DFT results

Compound & Space group & Case & Functional & Remark & Total magnetic moment per cell [μB] & Maximum local spin moment [μB] \\
\hline
NaLaTi2O6 & I-42m & Ca substituting for Na, 1 in 4 & TPSS & doubtful & 0.003 & 0.000 \\
In6NP5 & P2 & neutral In-on-P antisite (site 3 of 3), 24-atom cell & r²SCAN & doubtful & 0.221 & 0.035 \\